Ca3LaPt8 (space group P1, #1), neutral Ca vacancy (next to 3 Ca, 1 La and 12 Pt), 36-atom cell, from the pure elements / r²SCAN / formation energy: 2.12 eV
Ta2Pt9Ag (space group P4/mmm, #123), neutral Pt vacancy (site 2 of 4), 24-atom cell, from the pure elements / HSE (remark: doubtful: it includes the strain energy of another functional's geometry) / formation energy: 2.30 eV